First-principles data

Nb (Im3̄m), Sb solute substituting for Nb at the edge dislocation with Burgers vector 1/2⟨111⟩, Burgers vector 1/2⟨111⟩, line along ⟨112⟩, glide plane (110), one defect per 8.0 Å of line
functional: RPBE on PBEsol geometries
remark: the same calculation in r2SCAN missed its lab check in other metals
defect–dislocation binding energy, positive for attraction: 0.10 eV